DFT results

bare a-HfO2, reaction Ru(tmm)(CO)3 → Ru(tmm)(CO)2* + CO (Ru(tmm)(CO)3 = tricarbonyl(trimethylenemethane)ruthenium) at a full inhibitor layer of butanethiol (bound by BuSH → C4H9S* + H*; 0.8 per nm²), 1.19 nm² slab cell, gas phase at 10 Pa | transition-state theory on optB88-vdW//r2SCAN+rVV10 (remark: not checked against measurements; from a constrained structure, not a true saddle; one patch of a glass that a learned potential made; with estimated vibrations) | log10(r_net / s⁻¹) per site at 150 °C, competing reactions neglected: -12.5 | log10(r_net / s⁻¹) per site at 250 °C, competing reactions neglected: -9.3 | log10(r_net / s⁻¹) per site at 350 °C, competing reactions neglected: -7.9